Ti2Ni2Pd in C2/m / GGA-PBEsol / density: 8.026 g/cm3 / average nearest-neighbor distance ⟨dNN⟩: 2.526 angstrom / cell length a: 8.384 angstrom / unit-cell parameter b: 3.593 angstrom / c: 6.045 angstrom / β (conventional cell): 133.4 degrees
Ti₃C (titanium carbide) in R3̄c, no. 167 / r²SCAN / density: 4.491 g/cm3 / average nearest-neighbor distance ⟨dNN⟩: 2.110 angstrom / cell length a: 5.209 angstrom / c: 14.69 angstrom / avg. NN distance at the C site (6 neighbors): 2.110 angstrom
Sr₂MnSnO₆ (strontium manganese tin oxide) in I4/m, no. 87 / r²SCAN / density: 6.118 g/cm3 / average nearest-neighbor distance ⟨dNN⟩: 2.057 angstrom / cell length a: 5.519 angstrom / c: 7.928 angstrom / avg. NN distance at the Mn site (6 neighbors): 1.907 angstrom
AlP (aluminum phosphide) in P4₂/mnm, no. 136 / r²SCAN / density: 2.238 g/cm3 / average nearest-neighbor distance ⟨dNN⟩: 2.355 angstrom / cell length a: 6.642 angstrom / c: 3.899 angstrom / d_min(Al–any atom): 2.355 angstrom [measured: AlP (cubic, F-43m): density 2.4 g/cm³ (300 K)]